Crystal	Space group	Case	Method	Result
SrPbZn2O2S2	P3m1	-	HSE	computed smallest valence-to-conduction band gap at the same k-point 3.405 eV; median optical transition energy 7.026 eV
antiperovskite Ca₃SnO	-	(110) biaxial strain, ε = -0.75%	PBE0	computed smallest valence-to-conduction band gap at the same k-point 1.038 eV
CS₁₄	R3̄m	-	GW (G0W0@PBE)	computed smallest valence-to-conduction band gap at the same k-point 4.369 eV
C₃H₉ClSi	P2₁/m	+3% (100) biaxial strain, out-of-plane dimension fixed	HSE12s	computed smallest valence-to-conduction band gap at the same k-point 7.211 eV